Computed values

Th2Be in I4/mcm
functional: DFT-r2SCAN
volume: 25 Å3/atom

AgKO₂ in No. 63
functional: DFT-r2SCAN
volume: 19 Å3/atom

Au2CdIn2Bi in R3m
functional: DFT-r2SCAN
volume: 25 Å3/atom

InRaGeH in No. 156
functional: DFT-r2SCAN
volume: 25 Å3/atom

ZrPdF₆ in No. 148
functional: DFT-r2SCAN
volume: 15 Å3/atom

BiTl₃Br₆ in No. 14
functional: DFT-PBE
volume: 39 Å3/atom

IrTaBa₂Se₆ in No. 164
functional: DFT-r2SCAN
volume: 27 Å3/atom

NpOF₂ in No. 194
functional: r²SCAN+rVV10
volume: 12 Å3/atom